When an O atom (bonded to 4 Zn; 3.98 Å from the defect) at an O vacancy holding two H (charge +2; as one H on metal and a hydroxyl; the missing O was bonded to 3 In; nearest metals In at 2.1 Å, In at 2.2 Å, In at 2.9 Å, Zn at 3.5 Å and In at 3.6 Å) in amorphous indium-zinc oxide (1:5 In:Zn) is calculated with HSE06 on r2SCAN geometries (remark: such values missed their lab check; a learned potential made the glass), the ¹⁷O QCC (C_Q) is -1.98 MHz. When the reaction WCl6* + SiI3* → WCl5* + SiClI3* on the Si-terminated tetragonal WSi2(112) surface is calculated with harmonic transition-state theory on RPBE//rev-vdW-DF2 (remark: only an estimate, as no saddle converged; further bonds break past the saddle), the log₁₀(k_1/s⁻¹), forward step, per site with θ = 1 for each adsorbed reactant, T = 200 °C is -6.1, the log₁₀(k_1/s⁻¹), forward step, per site with θ = 1 for each adsorbed reactant, T = 300 °C is -2.9 and the log₁₀(k_1/s⁻¹), forward step, per site with θ = 1 for each adsorbed reactant, T = 400 °C is -0.6. When wurtzite AlN with Sc on 50% of the cation sites ((0001) film at -1% biaxial strain, one quasi-random Al24Sc24N48 cell, single domain) is calculated with DFT (r2SCAN) (remark: not checked against measurements), the e33 piezoelectric coefficient is 3.05 C/m2, the e31 piezoelectric coefficient is -0.81 C/m2, the e15 piezoelectric coefficient is -0.18 C/m2 and the thin-film piezoelectric stress constant e31,f (clamped) is -3.64 C/m2. When Ir_2 cluster on β-Si3N4(10-10) with 4.5 NH2 and 4.5 NH groups per nm² (lowest form found, unreacted with the surface) is calculated with rev-vdW-DF2 (remark: the same calculation in r2SCAN+rVV10 missed its lab check; a lower flat form between the capping groups may have been missed; rests on an intact structure that is metastable against reacting with the surface), the ΔE per atom relative to bulk metal is 3.92 eV and the mean adsorption energy per atom relative to free atoms (positive = exothermic) is 3.79 eV. When a free-standing (112) film of 8 cation layers cut from tetragonal (P42/nmc) HfO2 (indexed on a 3.6 × 3.6 × 5.2 Å cell, with 1 × (O replaced by NH) on each face per 36 Å² cell) is calculated with r2SCAN+rVV10 (remark: not checked against measurements; it may have no barrier to the lower form; sensitive to the arrangement of H; only metastable), the absolute vacuum-level difference between the two surfaces is 0.00 eV and the IE shift vs. bare film (from bulk E_v, avg. of both faces) is 1.09 eV. When the band of the Si-H stretch of SiH bonded to four Si (one mode per cell) at the reacting site after the step SiH3CH3(g) → SiH2CH3* + H* (at an adatom and the nearest rest atom (bare Si and bare Si)) on clean Si(111)-2×2 with adatoms (1.5 nm² cell) is calculated with DFT-PBEsol (remark: not checked against measurements; the product may have lower forms), the IR intensity per cell with the field normal to the surface is 47 km/mol. When the reaction SiH2(OH)2(g) + e⁻ → SiH2(OH)(g) + OH⁻(g) is calculated with B2GP-PLYP-D3(BJ)//ωB97X-D3(BJ) (remark: not checked against measurements), the thermochemical threshold E_th(0 K) is 3.82 eV. When the splitting of the Si–O bond of Si(OH)3-OB(OH)2 (a molecular model of borosilicate glass) on reaction with HF in water (3 further explicit waters, etchant at 1 mol/L, associative path) is calculated with ωB97M-V/C-PCM//B3LYP-D4 (remark: this method missed its lab check), the Gibbs free energy of the reactant complex relative to the separated reactants at 25 °C is 12.7 kJ mol⁻¹, the ΔG_TS1 relative to the sum of the isolated reactants (Si–F bond making, T = 25 °C) is 66.5 kJ mol⁻¹, the free-energy difference at 25 °C (first intermediate, an adduct, minus separated reactants) is 27.3 kJ mol⁻¹, the free energy of intermediate 2 (an adduct) with respect to the isolated reactants at 25 °C is 29.8 kJ mol⁻¹ and the product-complex free energy at 25 °C, referenced to the free reactants is -0.2 kJ mol⁻¹.